Calculated properties

formula  space group  case  theory  calculated energy gap [eV]
C$_{12}$H$_{14}$N$_4$O$_6$Zn  P$\bar{1}$, no. 2  under 2 GPa  DSH  5.82